Simulation summary

the reaction ScCl₃(g) → ScCl₂(g) + Cl(g) was studied in ωB97M-V//ωB97X-D3(BJ) (remark: not checked against measurements; unsure, as CCSD(T) disagrees), where its dissociation energy at 0 K equals 5.10 eV. Within HSE06 ΔSCF, a Si atom (bonded to 1 O at 1.64 Å and 3 Si at 2.31 to 2.33 Å; 2.2 Å into the Si from the interface) in a stack of SiO₂ layer on the (001) surface of silicon (remark: atoms' shifts narrowly missed their lab check; one small model of the interface; the frozen core made Si's shifts 12% too large in test molecules) is found to have a Si 2p chemical shift from the average binding energy in the bulk-like region of the elemental Si of 0.49 eV.